Computed values

Task: estimate the BEEF-vdW on rev-vdW-DF2 geometries result for an ordered monolayer of the alcohol C8H18O (R-OH → RO* + H*, R = octyl, H* on a surface anion) on pristine (1-102) face of the α polymorph of Al₂O₃ (4.11 molecules per nm², 1 per cell) (remark: this kind of calculation missed its lab check; such changes were mostly too negative).
Answer: change in work function after coating, taken as the vacuum-level step with band bending neglected -0.41 eV